- Mg$_{2}$SiO$_{4}$ (space group #164), +0.5% (0001) biaxial strain: DSH calculated smallest direct gap 8.768 eV; vs observed: unstrained Mg2SiO4 (forsterite, Pnma): band gap = 7.8 eV
- MgO (space group #225), +1% axial strain in the [111] direction: HSE06 calculated smallest direct gap 6.457 eV, energy relative to the unstrained cell 1.157 meV/atom, uniaxial stress, positive in tension 3.602 GPa; vs observed: unstrained MgO (rock salt, Fm-3m): band gap = 7.7 eV
- ordered Rb$_{0.25}$K$_{0.5}$Na$_{0.25}$Cl (space group #10): GW (G0W0 from r²SCAN) calculated smallest direct gap 8.039 eV
- wurtzite-derived BeSiN$_{2}$, +1.6% (001) biaxial strain, out-of-plane dimension fixed: DD-RSH-CAM calculated smallest direct gap 7.833 eV